PBEsol gives a (1 1 0)-oriented CuSn4 surface [Ccce] (film thickness 8.5 Å) (remark: doubtful) a density of states within about 0.2 eV of the Fermi level of 0.420 states/eV per atom.
PBE gives a (1 0 0)-oriented FeNi4 surface [C2/m] (film thickness 3.6 Å) a work function of 4.9 eV. When FeNi4 (Fm-3m) is measured, the work function is 5 eV.